We ran GGA-PBEsol on Ca3SnSe4 in Pm-3m, cubic and found that its bulk elastic modulus is 54 GPa.
We ran GGA-PBEsol on a FeCoZn(100) slab in I4mm, tetragonal (11.4 Å thick) and found that its E_surf is 2.4 J/m2.
When the (010) surface of CuGe2P3 in Imm2 (11.3 Å film) is calculated with SevenNet-l3i5 (machine-learned potential), the E_surf is 0.8 J/m2.
We ran SevenNet-l3i5 (machine-learned potential) on InGaCrAlO6 in R3 and found that its cell volume per atom is 10 Å^3/atom.
When a neutral vacant nickel site (10-fold site) in YCo4Ni8 in C2/m, monoclinic (pure-element reservoirs, 26-atom supercell) is calculated with GGA-PBEsol, the ΔE_f is 1.4 eV.
We ran DFT-LDA on the (010) surface of BaAg in Pnma (9.7 Å film) and found that its work function is 2.8 eV.
When an yttrium-for-lanthanum substitution in LaPdZn in P31m, trigonal (1 out of 9) is calculated with r2SCAN+SOC (remark: doubtful: it includes the strain energy of another functional's geometry), the substitution energy E_sub is -0.1 eV.
We ran MACE-MPA-0 (machine-learned potential) on a neutral O vacancy (site 1 of 3) in Ba3LaTi4O12 in P4/mmm (40-atom cell, from the pure elements) and found that its ΔE_f is 6.0 eV.
When an oxygen-for-sulfur substitution in NbS in P-3m1, trigonal (1 out of 18) is calculated with r²SCAN, the unit-cell parameter a is 3.274 Å, the lattice parameter c is 6.700 Å, the mean distance between the dopant and its 6 nearest neighbours is 2.555 Å and the ΔV/V (per-atom volumes) is -0.363 %.
We ran GGA-PBEsol on a Zr2CuZn6(0001) slab in P-3m1, trigonal (11.0 Å thick) and found that its N(E) within ~0.2 eV of E_F is 0.881 states/eV per atom.
We ran HISS on Li3Hg2In3Se3S5 in P1 and found that its hole effective mass (harmonic mean over directions) is 0.508 mₑ and its energy relative to the composition-weighted average of Li3Hg2In3Se8 and Li3Hg2In3S8 in their P-4 forms is 7.340 meV/atom.
We ran r²SCAN on La2YIn3Se6 in C2/m, monoclinic and found that its electron effective mass m* is 0.74 mₑ.
When a zinc-for-aluminum substitution in AgCuAl2Se4 in I-42m, tetragonal (dopant: Zn, 10%) is calculated with MS0, the calculated widest band gap in the vicinity of the Fermi level is 1.174 eV and the calculated occupied-unoccupied gap is 0.000 eV.
When CaGaBSnO6 in R3, rhombohedral is calculated with r²SCAN, the average high-frequency dielectric constant is 3.375, the polarization-averaged long-wavelength refractive index is 1.837 and the refractive index difference n_e − n_o is -0.139.
We ran r2SCAN+D3(BJ) on a neutral Se-on-Bi antisite in Po2Bi2Se in R-3m (35-atom cell, from the pure elements) and found that its ΔE_f is 1.5 eV.
When Pb6S5Se in P-3m1, trigonal is calculated with r²SCAN, the unit-cell parameter a is 4.247 Å and the lattice parameter c is 20.81 Å.